- bare p(2×2) buckled-dimer (100) surface of germanium modified by adding 6.3 oxygen atoms per square nanometer, recoil ejection of GeO from the surface, kick along the outward normal to the group GeO as a whole with ligands that it shared with its neighbours, which has 1 Ge-O and 1 O-Ge bonds to the surface and whose Ge is outermost, 1.28 nm² cell at 0 K, one trajectory after a recoil of 7.037 eV: r2SCAN molecular dynamics max. displacement in the slab as the GeO group gets clear 0.99 Å